ordered AuBr<sub>0.5</sub>I<sub>0.5</sub> (space group P-42<sub>1</sub>m), uniaxial [110] strain of +0.5% by HSE06+D3(BJ) (remark: doubtful: it relaxed to a cell whose proportions differ from the given one's by over 8%) => calculated direct gap E<sub>g</sub>,dir 2.712 eV, strain energy 0.037 meV per atom, uniaxial normal stress (compression negative) 0.081 GPa